Calculated properties

| Formula | System | Theory | Remark | Activation barrier from the adsorbed reactant [eV] |
|---|---|---|---|---|
| reaction Ni(dmap)2* → Ni(dmap)* + dmap* on Ni/Si-terminated NiSi(111) precovered with 2.6 N(CH3)2 per nm² | 1.54 nm² cell, dmap: 1-dimethylamino-2-propoxide | RPBE//rev-vdW-DF2 | the layer rearranges into a higher form than its reference, and a lower one may exist; the reactant is unbound in this method, so this means little | 0.11 |
| the reaction RuF5* → RuF4* + F* on Al-terminated RuAl(100) precovered with 2.8 CH3CH(CH2)CH3 per nm² | 1.07 nm² cell | optB88-vdW//rev-vdW-DF2 | the same calculation in rev-vdW-DF2 missed its lab check on clean surfaces' barriers; it may split as it lands | 0.66 |